Simulation summary

| Compound | Symmetry | Functional | Remark | Result | experiment |
|---|---|---|---|---|---|
| SrAg6F8 | R-3 | r2SCAN | - | gap slope with pressure 1.0 meV/GPa; calculated gap slope with log volume -0.06 eV; calculated least direct gap slope with log volume -0.62 eV; hydrostatic bulk modulus 60.6 GPa | - |
| cubic ye'elimite (Ca4Al6O12(SO4)) | - | r2SCAN | - | gap slope with pressure 51.4 meV/GPa; calculated gap slope with log volume -4.95 eV; calculated least direct gap slope with log volume -4.95 eV; hydrostatic bulk modulus 96.4 GPa | - |
| AlTe | C2/m | r2SCAN+rVV10 | - | gap slope with pressure -152 meV/GPa; calculated gap slope with log volume 2.79 eV; calculated least direct gap slope with log volume 2.23 eV; hydrostatic bulk modulus 18.3 GPa | - |
| SrCrF6 | R-3 | r2SCAN+U | - | gap slope with pressure -47.0 meV/GPa; calculated gap slope with log volume 0.59 eV; calculated least direct gap slope with log volume 0.30 eV; log moment slope with log volume 0.01; hydrostatic bulk modulus 12.6 GPa | - |
| Bi3NbO7 | C2221 | r2SCAN | - | gap slope with pressure -17.6 meV/GPa; calculated gap slope with log volume 2.08 eV; calculated least direct gap slope with log volume 0.83 eV; hydrostatic bulk modulus 118 GPa | - |
| Fr2KBiF6 | Fm-3m | r2SCAN | - | gap slope with pressure 14.4 meV/GPa; calculated gap slope with log volume -0.47 eV; calculated least direct gap slope with log volume -0.96 eV; hydrostatic bulk modulus 32.3 GPa | - |
| CaAg(SO4)2 | P-1 | r2SCAN | - | gap slope with pressure -19.3 meV/GPa; calculated gap slope with log volume 0.35 eV; calculated least direct gap slope with log volume 0.21 eV; log moment slope with log volume 0.43; hydrostatic bulk modulus 18.3 GPa | - |
| BaLaZnRuO6 | P1 | r2SCAN | - | gap slope with pressure -9.5 meV/GPa; calculated gap slope with log volume 1.42 eV; calculated least direct gap slope with log volume 1.01 eV; log moment slope with log volume 0.14; hydrostatic bulk modulus 150 GPa | - |
| Ba3Zn6Si4TeO20 | C2/m | r2SCAN | - | gap slope with pressure 30.6 meV/GPa; calculated gap slope with log volume -3.34 eV; calculated least direct gap slope with log volume -3.39 eV; hydrostatic bulk modulus 109 GPa | - |
| YCuOSe | P4/nmm | r2SCAN | - | gap slope with pressure 55.9 meV/GPa; calculated gap slope with log volume -4.96 eV; calculated least direct gap slope with log volume -4.96 eV; hydrostatic bulk modulus 88.8 GPa | - |
| NaNbO3 | Pmn21 | r2SCAN | - | gap slope with pressure 15.0 meV/GPa; calculated gap slope with log volume -1.52 eV; calculated least direct gap slope with log volume -1.52 eV; hydrostatic bulk modulus 101 GPa | NaNbO3 (Pbcm): bulk modulus = 157.5 GPa (298 K) |
| Tb2GeB2O8 | Pbcn | r2SCAN | 4f levels left out | gap slope with pressure 21.9 meV/GPa; calculated gap slope with log volume -3.19 eV; hydrostatic bulk modulus 146 GPa | - |